r2SCAN+rVV10 run on HfO2 in space group Pca2₁ (No. 29), (101) film, ε_xx = ε_yy = +1% finished: effective coordination number of Hf = 6.8, mean bond length of Hf = 2.138 Å, effective coordination number of O = 3.4, mean bond length of O = 2.137 Å
r2SCAN+rVV10 run on tetragonal polymorph of Hf0.5Zr0.5O2 (P42/nmc), epitaxially strained to the (101) plane of the polar phase at -1% biaxial strain, in its own lowest-energy orientation, single Hf16Zr16O64 SQS finished: effective coordination number of Hf = 6.6, mean bond length of Hf = 2.135 Å, effective coordination number of Zr = 6.7, mean bond length of Zr = 2.147 Å, effective coordination number of O = 3.3, mean bond length of O = 2.141 Å